Calculated properties

crystal & system & method & remark & result \\
\hline
gas-phase formation of SnHCl3 and SiHCl3 from SnCl4 and SiH2Cl2 via ligand exchange & - & CCSD(T)//ωB97X-D3(BJ) & not checked against measurements & enthalpy of reaction at 298 K -21.0 kJ mol⁻¹ \\
TS2 structure on the Si–Ge cleavage pathway of SiH2(GeH3)-GeH3 (a molecular model of SiGe) reacting with NH3 in water & 3 further explicit waters, etchant at 1 mol/L, direct path with no adduct; at this point: H transfer & B3LYP-D4/C-PCM & - & distance between the central Si and the leaving Ge 4.161 angstrom; imag. freq. (abs. value) 1312 1/cm \\
vapor-phase elimination of atomic O from SiOI to give SiI & - & r2SCAN-D4//ωB97X-D3(BJ) & not checked against measurements & ΔE_diss(0 K) 5.83 eV \\
otherwise clean GaN(10-10), with one Al atom in the nearest like top site that isn't bonded to the site & reaction CH3* + H* → CH4(g) (recombinative desorption) at two bonded surface atoms (Ga-CH3 and N-H), slab model with a 1.32 nm² lateral cell & RPBE//r2SCAN+rVV10 & not checked against measurements & net reaction energy to the desorbed, separated products 1.11 eV; energy of reaction to the adsorbed products (desorption not included) 1.22 eV; E_des of the gaseous product -0.11 eV \\